Calculated properties

Mg3InN [Pm-3m] was studied in r2SCAN, where its energy of formation equals -0.43 eV per atom. Within r2SCANh, Ca₃₂Ti₇SnN₃₂ [P1] is found to have a volume of 15.7 Å³ per atom. SrPt3Ge [P4/nmm] was studied in r2SCAN, where its net moment equals 0.00 μB per atom. A Liᵢ center in Ta₅Rh [C2/m] was studied in r2SCAN, where its binding energy of one added Li atom equals -3.15 eV, its voltage for one added Li atom equals -3.15 V, its volume that one added Li atom takes up equals 12.0 Å³ and its change of the cell's net moment with one Li atom added equals 0.00 μB. Within RPBE, SrNi₅As₃ [Cmcm] (compare: elements) is found to have a volume in RPBE of 15.79 Å³ per atom and a formation energy in RPBE of -0.463 eV per atom. The (331) surface of Ru2VGe [Fm-3m] was studied in r2SCAN+rVV10, where its surface energy equals 2.43 J/m². Within r2SCAN, LiAg₃Au₃ [P6₃/m] is found to have a shear modulus of 27 GPa and a Young's modulus of 75 GPa. Within r2SCAN+U, MgV2O5 [Cmcm] is found to have an energy of formation of -2.63 eV per atom. Within r2SCAN+rVV10, Cd₂MnTe₃ [P3m1] is found to have a volume of 33.4 Å³ per atom. The (11-1) surface of AlTaO4 [P2/c] was studied in r2SCAN, where its ionization potential equals 7.34 eV. HgIn2Se3 [Pmma] was studied in r2SCAN+rVV10, where its calculated band gap equals 0.83 eV. Nb₂Se [P4/nmm] was studied in optB86b-vdW, where its energy of formation equals -0.54 eV per atom. Within HSE06, ordered CuGa₀.₅Al₀.₅Se₂ [I4̄] is found to have a calculated band gap of 1.83 eV. Measurements on CuGa0.5Al0.5Se2 (alloy) find a band gap of 2.21 eV (single crystal, 10 K, from A exciton series, wavelength-modulated reflectivity). CdSc₂S₄ [Fd3̄m] was studied in r2SCAN, where its electronic permittivity by r2SCAN equals 6.47. Re in dilute solid solution in Zr₄N [Cmce] was studied in r2SCAN, where its heat of solution of Re equals 1.49 eV, its heat of solution of Re at saturation equals 2.20 eV and its change of volume by one atom of Re equals -10.3 Å³. V₆CoIr [Pm3̄] was studied in r2SCAN, where its energy of formation equals -0.35 eV per atom.